crystal	space group	functional	remark	highest zone-center phonon [cm⁻¹]
Sr8Be2GeSi5B4O28	P1	r²SCAN	without LO-TO splitting	1428
Rb4Hf4Ge3O16	Pc	r2SCANh	without LO-TO splitting	858
tetragonal AlLi₂BTe₄	#82	B3LYP	without LO-TO splitting	485
Sr4GeSiB4O14	P1	r²SCAN	without LO-TO splitting	1416